According to DFT-r2SCAN, the (100) surface of LaNi2Sn2 (P4/nmm) (ending in LaNi2Sn2 over LaNi2Sn2) has a specific surface energy of 1.13 J m-2.
According to r2SCAN with HSE06 band edges, V$_\text{Ru}$ in cubic ruthenium ditelluride (at the allowed chemical potentials that minimize its formation energy) (remark: further charges may be stable) has a defect formation energy E^f for a mid-gap Fermi level of 0.91 eV.
According to DFT-r2SCAN, EuRh2As2 (I4/mmm) has a ΔE$_f$ of -0.92 eV atom⁻¹.
At the DFT-r2SCAN level, V$_\text{S}^{0}$ in Hg$_2$S$_3$Zn (P3m1, No. 156) (1a position, fractional coordinates 0, 0, 0.25, sulfur-rich environment) shows a formation energy before relaxation of 2.00 eV and a total magnetic moment change ΔM of 0.0 μB.